DFT results

Task: estimate the r2SCAN+rVV10 result for L12 CuAu3(110) grown on zinc-blende BeTe(110).
Answer: minimum distance across the interface d_min 2.40 Å and interface dipole Δ 0.272 eV

Task: estimate the r2SCAN+rVV10 result for orthorhombic PtSi(100) grown on L21 Co2FeAl(111).
Answer: minimum distance across the interface d_min 2.26 Å

Task: estimate the r2SCAN+rVV10 result for I4/mmm In(110) on F-43m ZnS(110), fit 2.
Answer: minimum distance across the interface d_min 2.61 Å and interface dipole Δ -0.834 eV

Q: What does r2SCAN+rVV10 give for bcc W(110) grown on hexagonal AlN(11-20)?
A: The minimum distance across the interface d_min is 2.12 Å and the interface dipole Δ is 1.21 eV.